With DFT-HSE06, we obtain for LaCrH6 (space group R-3m) a theoretical band gap of 2.42 eV.

With DFT-HSE06, we obtain for C15 UOs2 a theoretical band gap of 0.00 eV.